DFT results

compound  space group  method  spin Hall conductivity (r2SCAN) [ħ/e S/cm]  collinear spin Hall conductivity from r2SCAN with spins parallel to the spin current [ħ/e S/cm]
Ba  Im-3m  r²SCAN, intrinsic part, bands filled at 300 K  258  0
Ge₂Te  Cmcm, orthorhombic  r²SCAN, intrinsic part, bands filled at 300 K  65  58
Bi4As3S  Pm  r²SCAN, intrinsic part, bands filled at 300 K  307  335
LuRh  Pm-3m  r²SCAN, intrinsic part, bands filled at 300 K  793  0
ullmannite-type NiSbSe  -  r²SCAN, intrinsic part, bands filled at 300 K  294  92
BaAu₅  P6/mmm, hexagonal  r²SCAN, intrinsic part, bands filled at 300 K  206  12
ZrNi₃Zn₉  C2/m, monoclinic  r²SCAN, intrinsic part, bands filled at 300 K  79  107